Within PBEsol+DMFT, Ta substituting for V in BaRuV2O8 (space group P-3m1) (1 in 6) is found to have a highest long-lived on-site d-electron moment in the paramagnetic (PM) phase of 1.633 μ_B and a max. instantaneous d moment of 2.026 μ_B.
The (100) surface of calcium cobalt manganese germanide (CaCoMnGe2) (space group I-4m2, no. 119) (t_film = 7.9 Å) was studied in r2SCAN, where its magnetic moment equals 0.86 μB per atom.
strontium aluminum telluride (Sr2AlTe4) (space group P21/m, no. 11) was studied in HSE06 (remark: doubtful: it includes the strain energy of another functional's geometry), where its formation energy per atom equals -1.27 eV atom⁻¹.
Within HSE06, ordered Cd0.125Hg0.125Zn0.75Te0.875Se0.125 (space group Cm, no. 8) is found to have a theoretical electronic band gap of 1.25 eV.
A neutral niobium monovacancy (V_Nb) in potassium barium niobium oxide (KBa3Nb4O12) (space group P4/mmm, no. 123) (40-atom simulation cell, with respect to the elemental phases) was studied in vdW-DF-cx (remark: doubtful: it includes the strain energy of another functional's geometry), where its defect formation energy equals 4.38 eV.
intermetallic Fe5Pd (space group P2/m, no. 10) was studied in PBEsol+DMFT, where its highest long-lived on-site d-electron moment in the paramagnetic (PM) phase equals 2.473 μ_B and its max. instantaneous d moment equals 2.710 μ_B.
BaMg2Ga6 (space group Immm) was studied in HSE06, where its theoretical electronic band gap equals 0.00 eV.
Within r²SCAN+D3(BJ), substitutional nitrogen on the sulfur site (N_S) (site 1 of 3) in ordered In0.625Ga0.375Se0.625S0.375 (space group P3m1, no. 156) (1-in-9 replacement) (remark: doubtful: the cells may be in different spin or electronic states, so their differences needn't come from the stated change) is found to have a theoretical largest Eg near the Fermi energy of 0.733 eV.
A neutral Ni vacancy (8-fold site) in Ni2Zn3Sn2 (space group P63/mmc) (42-atom cell, from the pure elements) was studied in r2SCAN, where its defect formation energy equals 1.34 eV.
Substitutional rhodium on the yttrium site (Rh_Y) in M'-O4TaY (space group P2/c, no. 13) (1-in-4 replacement) was studied in PBEsol, where its substitutional energy equals 9.10 eV.
praseodymium cobalt silicide (PrCo2Si2) (space group I4/mmm, no. 139) was studied in SevenNet-0 (machine-learned potential), where its atomic volume equals 15.8 A^3/atom.
Within PBEsol, the (010) surface of calcium lanthanum tantalum oxide (Ca2LaTaO6) (space group C2/m, no. 12) (t_film = 8.8 Å) (remark: doubtful: the cells may differ in a second way, such as a distortion that only some of them made, so their differences needn't come from the stated change) is found to have an ionisation energy of 6.05 eV.